[HSE06] CsTcF8 (P4/nmm): computed minimum direct band gap = 2.62 eV, computed Eg (with SOC) = 2.62 eV
[HSE06] Ca2GaTaO6 (C2/m): computed minimum direct band gap = 5.71 eV, computed Eg (with SOC) = 5.69 eV, computed minimum vertical band gap in the presence of SOC = 5.69 eV
[HSE06] KBaFeF6 (P312): computed minimum direct band gap = 5.46 eV
[HSE06] monoclinic Cs3Ba2US6 (C2/m): computed minimum direct band gap = 2.78 eV